- diamond cubic Si (Fd-3m), C on Si's site next to Zn on Si's site, in its lowest form at each charge: DD-r²SCAN (remark: the spin is unsure) V_rel (q = 0) -21.1 Å3, rate of change of formation energy with (001) in-plane biaxial tensile strain at charge 0 165 meV/%, strain sensitivity of the defect formation energy under [110] uniaxial tensile stress, signed minimum over orientations (q = 0) 38 meV/%, rate of change of the formation energy with uniaxial-stress tensile strain along [110], q = 0, highest value over orientations 117 meV/%
- fluorine incorporated in place of oxygen in an amorphous InGaZnO4 network quenched at 3 kelvin per picosecond: DD-PBE0 (remark: a learned potential made the glass; not checked against measurements; a lower hop is often missed; one hop doesn't show how mobile it is) σ_site of the lowest single-jump barrier for F migration, charge +1 0.71 eV
- a-In-Zn-O (cation ratio In:Zn = 2:1), O atom (bonded to 3 In and 1 Zn at 2.11 to 2.47 Å), defect-free, quenched sample 8: HSE06 on r²SCAN geometries (remark: such values missed their lab check; a learned potential made the glass) oxygen-17 quadrupolar coupling C_Q 2.69 MHz
- α-cristobalite SiO2(101) surface with 4.9 single silanol groups/nm², reaction O-GaEt2* + NH2 → O-GaEt(CH2CH2)* + NH3 (hydrogen abstraction by a radical; following O-H* + GaEt3 → O-GaEt2* + C2H6; the grafted Ga is bonded to one O and one OH of the surface), 1.63 nm² cell: transition-state theory on HSE06-D3(BJ)//r²SCAN+rVV10 (remark: not checked against measurements; depends by tenths of an eV on whether the radical is hydrogen-bonded; depends on whether the radical takes a hydrogen bond) log10 k for the surface reaction of the adsorbed reactant (k in s⁻¹, 400 °C) 10.2
- InGaZnO4 (R3m) containing 3.1×10²¹ cm⁻³ of Sn_Zn defects (25% of Zn sites), crystal with Ga and Zn in separate layers, periodic array of neutral dopants, at the undoped r2SCAN lattice, site symmetry m, no spin-orbit coupling: HSE06 on r²SCAN geometries (remark: not checked against measurements; the host is distorted throughout the cell; another form is close in energy, and other methods may prefer it; one dopant per cell can't show mixed charge states) free carriers per dopant in the host bands 0.00
- the aqueous cleavage of the Si-O bond of Si(OH)2F-OSi(OH)3 (a cluster model of SiO2) by water, 4 further explicit waters, in pure water, associative path: B3LYP-D4/C-PCM (remark: this method missed its lab check) free energy difference at 25 °C between the two points that fix the ωB97M-V barrier (upper minus lower) 47.6 kJ/mol
- a single Co adatom on Cu(100) with a quarter monolayer of Cl: RPBE (remark: the same calculation in r2SCAN+rVV10 missed its lab check on metal adatoms; the added element's arrangement is assumed) adsorption energy relative to the free atom (negative = bound) -3.237 eV
- zinc-blende SiGe, Au_Si, an ordered alloy, charge 0, spin 1/2, about Cs symmetry, nucleus: Ge with 3 Si at 2.38 to 2.41 Å and 1 Au at 2.51 Å, with the most spin, mean of 2 alike: HSE (remark: not the lowest state that a search found; the ground state is unsure; sensitive to the k-mesh; rough, as it's sensitive to the k-mesh; the isotropic part lacks core polarization) germanium-73 hyperfine tensor eigenvalue closest to zero -28.8 MHz, ⁷³Ge A-tensor principal component (second largest in magnitude) -29.2 MHz, ⁷³Ge principal hyperfine coupling constant (largest in magnitude) -60.9 MHz
- In1 P1 (F-43m), ordered substitutional alloy with Bi occupying 1/8 of the P sites, neutral In8P7Bi cell of symmetry F-43m, in tension along [111], other stresses relaxed: r²SCAN shortest interatomic distance d(In–P) at the highest stress for pairs that were neighbours before straining 2.57 Å, max. In-P interatomic distance at max. stress (zero-strain neighbor list) 3.02 Å, shortest interatomic distance d(In–Bi) at the highest stress for pairs that were neighbours before straining 2.83 Å, max. In-Bi interatomic distance at max. stress (zero-strain neighbor list) 3.01 Å
- amorphous phase of In-Ga-Zn-O with 2:3:1 cation stoichiometry, O atom (bonded to 1 In and 3 Ga; 3.08 Å from the defect) at an O vacancy (charge 0; the missing O was bonded to 2 In and 1 Ga; nearest metals Ga at 1.5 Å, In at 2.4 Å, In at 2.5 Å, Zn at 2.9 Å and Ga at 2.9 Å): r²SCAN (remark: not checked against measurements; a learned potential made the glass; with the core hole its sign may differ) initial-state ΔBE(O 1s) vs. the O mean in the defect-free film 0.29 eV, change in the atom's initial-state O 1s binding energy on introducing the defect 0.09 eV
- a Ga vacancy near the interface of SiO2 on GaN(1-100), 6.3 Å into the GaN from interface 1, at a site bonded to 4 N: HSE (remark: one site in one model; this method missed its lab check) Franck–Condon (vertical) charge transition level, -2 → -3, above the GaN valence band edge 3.05 eV, E_rel (q: -2 → -3, after the vertical transition) 0.70 eV, Franck–Condon (vertical) charge transition level, -3 → -2, above the GaN valence band edge 1.76 eV, E_rel (q: -3 → -2, after the vertical transition) 0.59 eV, ΔQ (-2/-3) 1.9 amu^½ Å
- alpha-Al2O3 (R-3c), Co_i, charge +2, spin 3/2, about Ci symmetry, nucleus: Co with 6 O at 1.98 to 1.99 Å and 2 Al at 2.25 Å, part of the defect and with the most spin: HSE (remark: transition-metal guests' couplings missed their lab check; the orbital term is left out, and may be large) ⁵⁹Co principal hyperfine coupling constant (smallest in magnitude) -84.6 MHz, principal component of A(⁵⁹Co) with intermediate magnitude -160 MHz, principal value of A(⁵⁹Co) with the largest absolute value -254 MHz, core contribution to the ⁵⁹Co Fermi-contact hyperfine constant -218 MHz
- interstitial hydrogen near the SiO2/Si(111) heterointerface, 0.8 Å into the Si from interface 1, bonded to 2 Si at charge +1, bonded to 1 Si at charge -1: TASK (remark: one site in one model; shallow levels aren't counted; its depth differs with its charge) stable defect charge at EF − EV = 0, with EV that of Si 1 e, stable charge q with the Fermi energy at the bottom of the Si conduction band -1 e
- SiH3SiHSiH3 adsorbed on Si-terminated PtSi(011) (axes b < a < c) precovered with 3.8 CH2CHCH2 per nm², 1.58 nm² cell: rev-vdW-DF2 minimum Si-Si bond length between adsorbate and surface 2.36 Å, longest intra-adsorbate Si-H bond length 1.50 Å, d(Si–Si) in the adsorbate 2.35 Å
- diffusion of the pair of substitutional Cl and a vacancy on Ru sites in bulk CsCl-type RuAl: GGA-PBEsol (remark: not checked against measurements) migration barrier Em 2.36 eV
- dangling bond on an As atom bonded to two Ga and one As, near the interface of Al2O3 deposited on the As-terminated GaAs(001) surface, 1.2 Å into the GaAs from interface 1, the upper As-terminated (001) face of GaAs against Al2O3, total charge 0, reaction: As-H → bare As + H on a nearby anion: HISS + transition-state theory with a kT/h prefactor (remark: one path at one site in one model; not checked against measurements) log10 kf (kf in s⁻¹, ZPE-corrected) at 125 °C -9.5, log10 kf (kf in s⁻¹, ZPE-corrected) at 400 °C -0.1, decadic logarithm of the ZPVE-corrected rate constant of the reverse reaction in s⁻¹ at 125 °C -0.9, decadic logarithm of the ZPVE-corrected rate constant of the reverse reaction in s⁻¹ at 400 °C 5.0
- α-GaN, Vac_N-Mn_Ga associate, charge +3, spin 2, about Cs symmetry, nucleus: Ga with 4 N at 1.94 to 1.97 Å, 3.34 Å from the atom with the most spin: r²SCAN on HSE06 geometries e²qQ/h for ⁶⁹Ga -6.66 MHz, Voronoi atomic spin population ρ 0.013 electrons
- surface reaction Ir(CH2CHCH2)3_ads → Ir(CH2CHCH2)2(CH2CCH2)_ads + H_ads on Ir(111) with 5.6 × 10¹⁴ cm⁻² of preadsorbed CO, 1.61 nm² cell: harmonic transition-state theory on RPBE//rev-vdW-DF2 (remark: the barrier may be too low, as DFT didn't follow the whole path; may be too fast, as any rise to the separated fragments isn't counted; the reactant is unbound in this method, so this means little) log10 kf(200 °C) in s⁻¹ 3.3, log10 kf(300 °C) in s⁻¹ 5.0, log10 kf(400 °C) in s⁻¹ 6.2
- SiGe (F-43m) with Mg on 3.12% of the Si sites (7.3×10²⁰ cm⁻³), ordered alloy, periodic array of neutral dopants, at the undoped r2SCAN lattice, no spin-orbit coupling: LAK on r²SCAN geometries (remark: not checked against measurements; its carriers are neither clearly free nor bound) total magnetization per dopant atom 1.55 μB, magnetic moment of the magnesium atom 0.04 μB, spin moment on the atoms adjacent to Mg 0.42 μB
- the aqueous reaction Si(CH3)3(NHSiF3) + H3PO4 → Si(CH3)3(NH2) + SiF3(OP(O)(OH)2), undissociated molecules at 1 mol/L in pure water, no explicit solvent: ωB97M-V/SMD//B3LYP-D4 (remark: checked against only a few measurements) Gibbs free energy change for the reaction at 25 °C 5.7 kJ/mol, change in electronic energy on reaction 7.8 kJ/mol
- monoclinic Ga2O3, Cd_Ga, charge 0, spin 1/2, on the Ga site with 6 O at a mean 2.00 Å, about C1 symmetry, nucleus: Ga with 6 O at 1.94 to 2.03 Å, 2.02 Å from the atom with the most spin: DD-PBE0 on HSE06 geometries e²qQ/h for ⁶⁹Ga 11.4 MHz, Voronoi atomic spin population ρ -0.005 electrons
- fluorinated monoclinic ZrO2(-111), with 18.0 F per nm², top Zr atom (originally bonded to 6 F; already out on the surface, 6.4 Å from its lattice site) carrying 2 THF, in a rebuilt form of the surface, 1.33 nm² cell: r²SCAN+rVV10 (remark: the surface has many rebuilt forms, and lower ones may exist; the surface is metastable, as it has a lower form) net Bader charge on the Zr atom 2.84 e, Σq_Bader over the ligands 0.24 e, Δz(Zr), outward positive -0.08 Å, minimum bond length of the Zr atom to the surface 2.15 Å, number of surface atoms still bonded to the Zr atom 3
- BN (F-43m), N on B's site, net spin 1 μB at charge -1 and 0 μB at charge -2, in a metastable form at charge -2: HSE (remark: such energies were too low in their lab check) vertical electron photoionization energy of the defect in charge state -2 1.10 eV, vertical optical emission energy, defect to valence band, charge -2 before capture 4.69 eV
- HfO2(001) (monoclinic, hydroxylated, bridging OH at 7.6 nm⁻²), surface Hf atom (bonded to 6 O, and to F of the adsorbate; 0.9 Å below the adsorbate-free surface's top heavy atom; one of 2 alike) beside reacted F2 (split into 2 × F (on Hf)), coverage 0.95 per nm²: r²SCAN ΔSCF on r²SCAN+rVV10 geometries (remark: its lab check passed, but had no case like this; its calibration, in a metal, may not carry over; other products may be lower; less sure for a transition metal in a compound) Hf 4f7/2 core ionization energy (relative to the vacuum level of the surface with no adsorbate, calibrated using one experimental peak) 21.27 eV
- a-In-Ga-O (cation ratio In:Ga = 3:1), O atom (bonded to 2 In and 1 Ga; 2.95 Å from the defect) at an O vacancy (charge 0; the missing O was bonded to 3 In; nearest metals In at 1.6 Å, In at 1.8 Å, In at 2.3 Å, Ga at 3.6 Å and In at 3.8 Å): r²SCAN (remark: such values missed their lab check; a learned potential made the glass) oxygen-17 quadrupolar coupling C_Q 6.34 MHz, quadrupolar asymmetry parameter ηQ 0.45
- a-In-Zn-O (cation ratio In:Zn = 1:2), Zn atom (bonded to 4 O at 1.96 to 2.04 Å), defect-free, quenched sample 6: HSE06 on r²SCAN geometries (remark: such values missed their lab check; a learned potential made the glass) ⁶⁷Zn NQCC (C_Q) -6.6 MHz
- monoclinic (P21/c) Hf0.5Zr0.5O2 with Al on 6.25% of the cation sites and F on 3.12% of the anion sites, stress-free, one quasi-random Hf15Zr15Al2O62F2 cell: r²SCAN+rVV10 theoretical density 7.716 g cm⁻³, effective infrared-active mode frequency 346 cm⁻¹
- the gas-phase dissociative ionization e⁻ + As(SMe)3 → As(SMe)2 + SMe⁺ (rearranged) + 2 e⁻: ωB97M-V//ωB97X-D3(BJ) (remark: not checked against measurements) minimum energy thermochemically required for the reaction at 0 K 10.29 eV
- cubic Y2O3, H_i-F_O associate, charge 0, C1 symmetry: PBEsol at r²SCAN's lattice shortest H–Y bond length at the defect (80-site supercell, single k-point) 2.185 Å, average F–Y bond length (2 bonds of the defect F, 80-site supercell, single k-point) 2.370 Å
- ferroelectric SrBi2Ta2O9, B_Sr: r²SCAN with HSE06 band edges (remark: this method missed its lab check) highest stable charge q 1 e, lower limit of the stable charge states 0.00 e
- BPSG dielectric containing three boron and two phosphorus atoms per 14 silicon atoms (represented by Si28B6P4O75), reaction P=O + H2 → P(H)-OH of one molecule with one P=O bond, at one 1.45 Å bond picked as typical, with the attacked P bonded to O at 1.45, O at 1.56, O at 1.56 and O at 1.58 Å, and the double bond's O to 1 P: PBE0-D3(BJ) on r²SCAN+rVV10 geometries (remark: barely checked against measurements; the glass is a bond-switching model; probably about 0.2 eV too low, to judge by coupled cluster on molecules) relative TS energy ΔETS (w.r.t. the gas-phase reactant and guest-free glass) 2.10 eV, energy barrier relative to the most stable pre-reaction complex at the bond 1.84 eV
- the gas-phase oxidative addition MoI4 + CH4 → MoH(CH3)I4: ωB97M-V//ωB97X-D3(BJ) (remark: this method missed its lab check on transition metals' reaction enthalpies) ΔH of reaction at 298 K 213.4 kJ/mol, free enthalpy of reaction ΔrG at 100 °C and 1 bar 263.6 kJ/mol, free enthalpy of reaction ΔrG at 200 °C and 1 bar 276.5 kJ/mol, free enthalpy of reaction ΔrG at 300 °C and 1 bar 289.0 kJ/mol, free enthalpy of reaction ΔrG at 400 °C and 1 bar 301.2 kJ/mol